Relaxed structures from a DFT study of W on Ge's site at the 30° Shockley partial in Ge (Fd-3m)

They can include metastable forms and reference structures, such as a clean host or a free molecule. Learned potentials proposed many of the starting structures, and made any amorphous part.

The defect in the dipole's cell (Ge575W), relaxed in r2SCAN:
576
Lattice="21.4749 -19.7064 0.976 20.3655 19.7064 -0.8394 0 0 16.0607" pbc="T T T"
Ge 12.514 9.433 -0.335
Ge 28.79 10.21 -0.256
Ge 17.225 6.152 -0.16
Ge 26.509 6.94 -0.174
Ge 26.482 9.391 -0.191
Ge 14.848 10.259 -0.212
Ge 14.867 12.737 -0.186
Ge 17.28 3.692 -0.09
Ge 24.268 3.674 -0.059
Ge 24.199 6.127 -0.126
Ge 19.548 6.961 -0.13
Ge 19.526 9.42 -0.147
Ge 21.848 10.23 -0.142
Ge 21.852 12.689 -0.114
Ge 17.213 13.53 -0.122
Ge 24.17 13.504 -0.141
Ge 24.204 15.962 -0.076
Ge 21.955 2.856 -0.042
Ge 17.266 15.992 -0.042
Ge 19.613 16.809 -0.021
Ge 19.733 -0.417 0.088
Ge 15.193 0.404 0.075
Ge 22.03 0.4 0.067
Ge 12.93 -0.434 0.154
Ge 12.966 -2.907 0.286
Ge 26.883 -2.867 0.274
Ge 29.324 -6.945 0.428
Ge 10.748 -6.315 0.46
Ge 31.656 -6.078 0.529
Ge 10.738 -3.907 0.459
Ge 31.645 -3.579 0.467
Ge 8.418 -7.056 0.595
Ge 6.141 -2.905 0.703
Ge 33.97 -2.696 0.882
Ge 6.203 -0.417 0.878
Ge 3.947 0.423 0.975
Ge 41.282 -0.424 1.114
Ge 38.996 0.426 1.176
Ge 4.243 2.882 1.201
Ge 6.611 3.684 1.281
Ge 34.082 -0.171 1.35
Ge 34.792 3.819 1.38
Ge 6.655 6.153 1.368
Ge 32.461 3.326 1.52
Ge 34.626 6.25 1.529
Ge 9.002 6.944 1.58
Ge 11.347 10.284 1.642
Ge 13.714 6.142 1.748
Ge 30.015 6.915 1.739
Ge 29.972 9.375 1.719
Ge 9.598 -0.661 1.794
Ge 11.438 2.809 1.754
Ge 13.757 3.674 1.834
Ge 27.697 6.123 1.816
Ge 16.04 6.97 1.83
Ge 16.026 9.437 1.807
Ge 25.321 10.212 1.823
Ge 25.316 12.663 1.845
Ge 25.455 2.845 1.949
Ge 18.46 2.863 1.942
Ge 20.775 3.678 1.949
Ge 27.77 3.67 1.911
Ge 20.717 6.135 1.887
Ge 23.033 6.947 1.879
Ge 23.007 9.402 1.861
Ge 18.357 10.244 1.856
Ge 18.37 12.707 1.886
Ge 20.7 13.517 1.903
Ge 25.529 0.386 2.03
Ge 20.749 15.976 1.976
Ge 23.074 16.801 1.956
Ge 16.279 -0.422 2.135
Ge 23.23 -0.427 2.062
Ge 30.008 -0.409 2.082
Ge 11.746 0.38 2.133
Ge 18.578 0.407 2.095
Ge 18.787 -16.81 2.181
Ge 21.108 -15.984 2.166
Ge 21.15 -13.526 2.242
Ge 21.057 -3.693 2.21
Ge 16.415 -2.879 2.225
Ge 23.368 -2.882 2.217
Ge 16.564 -12.665 2.291
Ge 23.475 -12.711 2.26
Ge 23.485 -10.25 2.294
Ge 16.538 -10.223 2.325
Ge 18.848 -9.413 2.288
Ge 25.813 -9.438 2.343
Ge 18.812 -6.962 2.277
Ge 25.792 -6.976 2.325
Ge 14.17 -6.175 2.345
Ge 21.122 -6.149 2.268
Ge 14.124 -3.719 2.291
Ge 28.07 -3.689 2.328
Ge 28.119 -6.151 2.407
Ge 9.58 -3.019 2.432
Ge 30.392 -2.821 2.407
Ge 30.495 -10.273 2.512
Ge 11.902 -9.479 2.458
Ge 11.882 -7.039 2.479
Ge 31.986 0.92 2.499
Ge 32.835 -6.932 2.573
Ge 7.259 -6.234 2.613
Ge 7.278 -3.793 2.654
Ge 35.168 -6.099 2.774
Ge 7.578 0.369 2.802
Ge 35.19 -3.607 2.858
Ge 37.58 -2.871 2.943
Ge 2.829 -0.431 2.976
Ge 0.546 0.416 3.036
Ge 37.83 -0.41 3.163
Ge 35.561 0.453 3.25
Ge 7.808 2.819 3.27
Ge 35.733 2.913 3.426
Ge 33.361 6.921 3.549
Ge 10.181 6.083 3.624
W 31.396 3.287 3.692
Ge 10.177 3.585 3.686
Ge 31.114 5.817 3.664
Ge 12.514 6.947 3.726
Ge 12.514 9.434 3.679
Ge 28.802 10.206 3.73
Ge 26.523 6.941 3.826
Ge 26.489 9.394 3.815
Ge 14.845 10.269 3.796
Ge 14.857 12.75 3.816
Ge 28.985 2.761 3.881
Ge 14.951 2.855 3.886
Ge 17.273 3.683 3.926
Ge 24.265 3.669 3.939
Ge 17.218 6.146 3.855
Ge 24.211 6.127 3.88
Ge 19.543 6.957 3.884
Ge 19.525 9.418 3.865
Ge 21.848 10.23 3.869
Ge 21.859 12.69 3.896
Ge 17.205 13.534 3.893
Ge 24.179 13.505 3.868
Ge 24.225 15.965 3.932
Ge 28.734 0.333 4.031
Ge 21.957 2.855 3.964
Ge 17.252 15.996 3.973
Ge 19.596 16.811 3.996
Ge 26.522 -0.517 4.102
Ge 19.781 -0.419 4.092
Ge 15.069 0.401 4.123
Ge 22.079 0.399 4.072
Ge 22.234 -16.819 4.167
Ge 17.669 -15.965 4.218
Ge 24.573 -15.99 4.192
Ge 17.583 -3.705 4.233
Ge 19.885 -2.877 4.207
Ge 12.763 -0.46 4.231
Ge 17.687 -13.511 4.286
Ge 24.628 -13.528 4.273
Ge 20 -12.701 4.261
Ge 26.967 -12.717 4.341
Ge 19.995 -10.247 4.293
Ge 15.353 -9.454 4.345
Ge 22.312 -9.439 4.299
Ge 15.335 -6.997 4.338
Ge 22.276 -6.987 4.286
Ge 17.64 -6.163 4.286
Ge 24.592 -6.188 4.317
Ge 24.52 -3.742 4.251
Ge 12.967 -2.909 4.307
Ge 26.825 -2.934 4.297
Ge 13.056 -10.334 4.421
Ge 26.989 -10.247 4.367
Ge 29.328 -6.946 4.443
Ge 29.327 -9.43 4.49
Ge 10.7 -6.186 4.48
Ge 31.664 -6.085 4.543
Ge 10.682 -3.722 4.489
Ge 31.665 -3.59 4.479
Ge 8.412 -7.048 4.598
Ge 6.185 -2.936 4.706
Ge 6.4 -0.467 4.822
Ge 34.022 -2.766 4.877
Ge 4.099 0.402 4.938
Ge 32.128 0.819 5.009
Ge 41.209 -0.423 5.16
Ge 34.312 -0.288 5.227
Ge 38.918 0.425 5.229
Ge 4.266 2.872 5.203
Ge 6.625 3.676 5.276
Ge 6.665 6.147 5.372
Ge 34.732 3.834 5.492
Ge 34.609 6.26 5.532
Ge 9.008 6.941 5.59
Ge 30.003 6.902 5.644
Ge 29.968 9.364 5.702
Ge 11.346 10.281 5.657
Ge 11.409 2.791 5.782
Ge 27.736 3.662 5.832
Ge 13.703 6.13 5.767
Ge 27.689 6.117 5.822
Ge 16.032 6.964 5.842
Ge 16.022 9.434 5.814
Ge 25.319 10.209 5.829
Ge 30.145 -0.378 5.938
Ge 32.438 3.166 5.866
Ge 13.74 3.656 5.853
Ge 20.718 6.136 5.897
Ge 23.034 6.946 5.882
Ge 23.005 9.401 5.871
Ge 18.356 10.239 5.867
Ge 18.373 12.702 5.893
Ge 25.31 12.659 5.862
Ge 20.703 13.516 5.911
Ge 25.431 2.844 5.951
Ge 18.464 2.865 5.953
Ge 20.778 3.679 5.958
Ge 20.755 15.975 5.98
Ge 23.084 16.802 5.959
Ge 16.317 -0.424 6.1
Ge 23.191 -0.431 6.124
Ge 18.605 0.409 6.077
Ge 25.474 0.388 6.102
Ge 18.774 -16.812 6.212
Ge 21.098 -15.984 6.19
Ge 21.051 -3.697 6.231
Ge 16.419 -2.882 6.232
Ge 23.36 -2.884 6.237
Ge 21.144 -13.525 6.263
Ge 16.554 -12.668 6.311
Ge 23.47 -12.705 6.281
Ge 16.535 -10.225 6.343
Ge 23.484 -10.244 6.312
Ge 18.844 -9.415 6.307
Ge 18.807 -6.965 6.299
Ge 25.799 -6.967 6.341
Ge 14.174 -6.18 6.349
Ge 21.117 -6.152 6.288
Ge 14.13 -3.724 6.309
Ge 28.085 -3.671 6.341
Ge 11.572 0.354 6.255
Ge 11.9 -9.492 6.425
Ge 25.815 -9.431 6.363
Ge 11.886 -7.051 6.433
Ge 28.131 -6.139 6.422
Ge 30.419 -2.796 6.405
Ge 30.496 -10.277 6.526
Ge 32.832 -6.937 6.592
Ge 7.251 -6.241 6.626
Ge 9.547 -3.008 6.578
Ge 7.255 -3.802 6.7
Ge 35.169 -6.12 6.795
Ge 35.203 -3.64 6.885
Ge 2.893 -0.429 6.928
Ge 7.392 0.408 6.924
Ge 37.576 -2.872 6.969
Ge 0.605 0.415 6.998
Ge 37.717 -0.403 7.222
Ge 9.528 -0.655 7.253
Ge 35.409 0.47 7.335
Ge 7.774 2.841 7.302
Ge 35.722 2.917 7.5
Ge 10.172 6.087 7.643
Ge 33.437 7.015 7.577
Ge 10.161 3.591 7.707
Ge 31.126 6.208 7.701
Ge 12.509 6.945 7.743
Ge 12.515 9.431 7.693
Ge 28.79 10.205 7.716
Ge 31.116 3.763 7.835
Ge 26.506 6.938 7.827
Ge 26.482 9.389 7.822
Ge 14.85 10.256 7.81
Ge 14.871 12.731 7.829
Ge 14.966 2.855 7.897
Ge 28.848 2.881 7.877
Ge 17.28 3.694 7.938
Ge 24.256 3.672 7.948
Ge 24.196 6.126 7.891
Ge 17.223 6.155 7.868
Ge 19.548 6.962 7.896
Ge 19.524 9.421 7.88
Ge 21.847 10.23 7.883
Ge 21.851 12.69 7.913
Ge 17.216 13.526 7.903
Ge 24.169 13.504 7.883
Ge 29.024 0.435 7.976
Ge 21.946 2.855 7.98
Ge 17.274 15.987 7.98
Ge 24.203 15.962 7.95
Ge 19.618 16.808 8.005
Ge 19.728 -0.418 8.125
Ge 26.726 -0.417 8.084
Ge 15.194 0.404 8.104
Ge 22.023 0.399 8.107
Ge 22.25 -16.82 8.174
Ge 24.587 -15.993 8.196
Ge 19.878 -2.873 8.226
Ge 12.931 -0.435 8.182
Ge 17.668 -15.974 8.255
Ge 17.677 -13.517 8.308
Ge 24.636 -13.531 8.281
Ge 19.994 -12.701 8.28
Ge 19.999 -10.243 8.31
Ge 22.319 -9.426 8.316
Ge 22.294 -6.968 8.301
Ge 17.635 -6.15 8.305
Ge 24.616 -6.153 8.331
Ge 17.578 -3.695 8.251
Ge 24.555 -3.694 8.264
Ge 12.966 -2.908 8.313
Ge 26.874 -2.868 8.307
Ge 26.975 -12.726 8.351
Ge 26.992 -10.254 8.381
Ge 13.052 -10.246 8.44
Ge 15.363 -9.428 8.362
Ge 15.331 -6.979 8.358
Ge 29.327 -9.433 8.505
Ge 29.325 -6.949 8.46
Ge 10.748 -6.317 8.479
Ge 10.738 -3.908 8.483
Ge 31.659 -3.584 8.499
Ge 8.418 -7.06 8.596
Ge 31.658 -6.083 8.559
Ge 6.14 -2.906 8.727
Ge 34.031 -2.816 8.908
Ge 6.202 -0.418 8.904
Ge 3.945 0.422 9.002
Ge 41.286 -0.425 9.133
Ge 39 0.421 9.19
Ge 4.249 2.88 9.227
Ge 6.615 3.682 9.309
Ge 34.254 -0.368 9.372
Ge 6.657 6.151 9.398
Ge 34.58 3.785 9.518
Ge 34.593 6.22 9.564
Ge 9.004 6.941 9.611
Ge 29.949 7.03 9.711
Ge 29.941 9.461 9.726
Ge 11.348 10.277 9.672
Ge 9.597 -0.662 9.819
Ge 11.439 2.809 9.783
Ge 32.284 2.999 9.801
Ge 13.715 6.142 9.778
Ge 27.666 6.152 9.838
Ge 16.024 9.443 9.838
Ge 25.321 10.213 9.841
Ge 13.758 3.674 9.864
Ge 27.709 3.7 9.901
Ge 20.715 6.138 9.914
Ge 23.032 6.948 9.9
Ge 16.04 6.974 9.86
Ge 23.006 9.403 9.886
Ge 18.359 10.243 9.886
Ge 18.37 12.705 9.916
Ge 25.316 12.664 9.869
Ge 20.7 13.515 9.932
Ge 18.46 2.867 9.972
Ge 25.415 2.864 9.968
Ge 20.776 3.682 9.976
Ge 20.749 15.974 10.006
Ge 23.076 16.798 9.985
Ge 23.235 -0.419 10.104
Ge 30.074 -0.394 10.059
Ge 18.575 0.411 10.129
Ge 25.531 0.408 10.069
Ge 18.802 -16.817 10.228
Ge 21.118 -15.986 10.202
Ge 21.06 -3.691 10.242
Ge 23.371 -2.873 10.249
Ge 16.278 -0.418 10.168
Ge 11.745 0.379 10.161
Ge 21.153 -13.527 10.274
Ge 16.537 -12.682 10.33
Ge 23.478 -12.709 10.292
Ge 23.487 -10.247 10.326
Ge 18.841 -9.418 10.32
Ge 18.811 -6.964 10.309
Ge 21.123 -6.147 10.299
Ge 14.124 -3.712 10.321
Ge 16.415 -2.875 10.256
Ge 16.53 -10.233 10.358
Ge 25.815 -9.433 10.375
Ge 25.797 -6.97 10.356
Ge 14.171 -6.165 10.374
Ge 28.124 -6.146 10.438
Ge 28.076 -3.681 10.356
Ge 30.396 -2.818 10.434
Ge 32.229 0.635 10.393
Ge 30.496 -10.278 10.542
Ge 11.897 -9.459 10.479
Ge 11.881 -7.022 10.505
Ge 9.581 -3.021 10.457
Ge 32.839 -6.941 10.603
Ge 7.26 -6.239 10.626
Ge 7.278 -3.796 10.675
Ge 35.186 -6.15 10.81
Ge 7.576 0.365 10.831
Ge 35.232 -3.684 10.895
Ge 37.604 -2.889 10.975
Ge 2.831 -0.435 11.004
Ge 0.547 0.413 11.062
Ge 37.892 -0.431 11.197
Ge 35.638 0.411 11.291
Ge 7.809 2.816 11.301
Ge 35.724 2.894 11.457
Ge 33.435 7.023 11.588
Ge 10.178 3.582 11.716
Ge 31.101 3.899 11.732
Ge 10.181 6.081 11.655
Ge 31.099 6.302 11.718
Ge 12.515 9.432 11.711
Ge 12.514 6.945 11.758
Ge 26.479 9.413 11.846
Ge 28.784 10.245 11.762
Ge 14.847 10.262 11.838
Ge 14.953 2.858 11.917
Ge 28.877 2.89 11.903
Ge 24.2 6.137 11.911
Ge 17.218 6.15 11.886
Ge 19.545 6.959 11.915
Ge 26.506 6.962 11.857
Ge 19.526 9.419 11.897
Ge 21.851 10.229 11.9
Ge 14.861 12.741 11.869
Ge 21.86 12.689 11.928
Ge 17.209 13.527 11.929
Ge 24.183 13.502 11.899
Ge 28.901 0.42 12.045
Ge 21.952 2.863 11.998
Ge 17.275 3.687 11.958
Ge 24.257 3.683 11.975
Ge 17.259 15.987 12.013
Ge 24.226 15.962 11.963
Ge 19.602 16.807 12.031
Ge 19.785 -0.412 12.125
Ge 26.633 -0.414 12.122
Ge 22.082 0.408 12.106
Ge 22.256 -16.823 12.192
Ge 17.66 -15.971 12.245
Ge 24.588 -15.992 12.22
Ge 19.89 -2.868 12.238
Ge 15.067 0.404 12.154
Ge 17.687 -13.516 12.315
Ge 24.634 -13.529 12.302
Ge 20.001 -12.699 12.29
Ge 20 -10.241 12.323
Ge 22.319 -9.425 12.329
Ge 22.292 -6.967 12.316
Ge 24.613 -6.154 12.346
Ge 17.649 -6.148 12.317
Ge 17.589 -3.694 12.263
Ge 24.553 -3.696 12.28
Ge 12.967 -2.903 12.337
Ge 26.867 -2.863 12.322
Ge 12.761 -0.456 12.261
Ge 26.971 -12.716 12.37
Ge 26.992 -10.245 12.397
Ge 15.371 -9.419 12.375
Ge 15.345 -6.97 12.369
Ge 13.07 -10.256 12.455
Ge 29.329 -9.43 12.52
Ge 29.333 -6.946 12.472
Ge 10.698 -6.176 12.511
Ge 10.681 -3.714 12.519
Ge 31.68 -3.591 12.507
Ge 8.403 -7.019 12.629
Ge 31.67 -6.086 12.57
Ge 6.189 -2.946 12.736
Ge 34.07 -2.838 12.901
Ge 6.401 -0.474 12.853
Ge 4.099 0.398 12.97
Ge 32.306 0.628 12.956
Ge 41.227 -0.428 13.199
Ge 4.271 2.868 13.235
Ge 34.454 -0.407 13.277
Ge 38.943 0.418 13.271
Ge 6.628 3.674 13.307
Ge 6.666 6.146 13.402
Ge 34.612 3.798 13.473
Ge 32.326 2.986 13.59
Ge 34.605 6.23 13.565
Ge 9.009 6.941 13.62
Ge 11.347 10.281 13.689
Ge 11.408 2.791 13.815
Ge 13.703 6.13 13.799
Ge 29.948 7.036 13.754
Ge 29.943 9.465 13.763
Ge 13.74 3.657 13.885
Ge 27.72 3.7 13.914
Ge 20.719 6.138 13.931
Ge 27.665 6.153 13.862
Ge 23.035 6.948 13.922
Ge 16.033 6.963 13.878
Ge 16.024 9.432 13.854
Ge 23.006 9.402 13.907
Ge 18.358 10.238 13.902
Ge 25.32 10.211 13.872
Ge 18.375 12.701 13.931
Ge 25.31 12.661 13.899
Ge 20.706 13.514 13.945
Ge 30.259 -0.365 13.974
Ge 18.467 2.868 13.987
Ge 25.423 2.866 13.992
Ge 20.782 3.682 13.996
Ge 20.757 15.974 14.016
Ge 23.086 16.8 13.993
Ge 16.316 -0.42 14.131
Ge 23.219 -0.418 14.146
Ge 18.604 0.412 14.107
Ge 25.51 0.41 14.126
Ge 18.808 -16.818 14.214
Ge 21.121 -15.983 14.206
Ge 21.152 -13.524 14.288
Ge 16.547 -12.676 14.335
Ge 23.476 -12.702 14.308
Ge 23.489 -10.24 14.34
Ge 18.844 -9.414 14.335
Ge 18.811 -6.961 14.328
Ge 21.123 -6.146 14.317
Ge 14.131 -3.714 14.341
Ge 21.06 -3.689 14.259
Ge 16.421 -2.876 14.262
Ge 23.371 -2.873 14.266
Ge 11.571 0.354 14.287
Ge 16.534 -10.228 14.371
Ge 25.818 -9.426 14.391
Ge 25.805 -6.96 14.369
Ge 14.177 -6.167 14.381
Ge 28.135 -6.133 14.447
Ge 28.092 -3.663 14.363
Ge 30.423 -2.801 14.43
Ge 11.9 -9.463 14.47
Ge 11.886 -7.028 14.47
Ge 30.497 -10.278 14.556
Ge 32.832 -6.936 14.625
Ge 9.547 -3.008 14.612
Ge 7.253 -6.243 14.674
Ge 7.255 -3.803 14.739
Ge 35.167 -6.116 14.85
Ge 35.191 -3.63 14.958
Ge 37.572 -2.874 15.005
Ge 2.896 -0.43 14.965
Ge 0.608 0.414 15.039
Ge 7.391 0.405 14.956
Ge 9.527 -0.655 15.288
Ge 37.738 -0.409 15.271
Ge 7.772 2.84 15.335
Ge 35.435 0.465 15.387
Ge 35.773 2.911 15.395
Ge 31.147 3.743 15.607
Ge 33.446 7.014 15.599
Ge 10.159 3.591 15.739
Ge 10.171 6.087 15.675
Ge 31.137 6.199 15.71
Ge 12.508 6.947 15.774
Ge 14.966 2.855 15.929
Ge 28.884 2.885 15.925
Ge 29.071 0.439 16.007
Ge 26.758 -0.415 16.104
Ge 22.251 -16.82 16.203
Ge 17.7 -15.968 16.233
Ge 24.588 -15.994 16.226
Ge 17.688 -13.513 16.325
Ge 24.636 -13.531 16.309
Ge 20.003 -12.696 16.304
Ge 20.004 -10.239 16.337
Ge 22.322 -9.423 16.344
Ge 22.298 -6.964 16.33
Ge 17.637 -6.149 16.333
Ge 17.579 -3.694 16.279
Ge 24.561 -3.69 16.293
Ge 19.881 -2.872 16.253
Ge 26.975 -12.725 16.38
Ge 26.992 -10.252 16.409
Ge 15.365 -9.426 16.39
Ge 15.332 -6.977 16.386
Ge 24.62 -6.15 16.36
Ge 13.056 -10.247 16.473
Ge 29.327 -9.431 16.533
